Simulation summary

Within DFT (PBEsol), Ti substituting for Zr (site 4 of 4) in Zr5Te6 (space group P-3m1) (1 in 15) is found to have a mean density of states in a window of roughly ±0.4 eV centred on E_F of 0.606 states/eV per atom. Within r2SCAN meta-GGA, cubic V4MnMo3 (space group Im-3m, No. 229) is found to have a mean density of states in a window of roughly ±0.4 eV centred on E_F of 0.676 states/eV per atom and an enthalpy of mixing ΔH_mix from the Pm-3m end members VMo and VMn of 45.12 meV atom⁻¹. Within HSE06 hybrid DFT, substitutional Sn on the In site (Sn_In) (next to 4 Ag and 6 Au) in monoclinic Au3Ag2In3 (space group C2/m, No. 12) (1 in 9) is found to have a mean density of states in a window of roughly ±0.4 eV centred on E_F of 0.260 states/eV per atom. Within DFT-LDA, tetragonal RhPtAl2 (space group P4/mmm, No. 123) is found to have a mean density of states in a window of roughly ±0.4 eV centred on E_F of 0.292 states/eV per atom.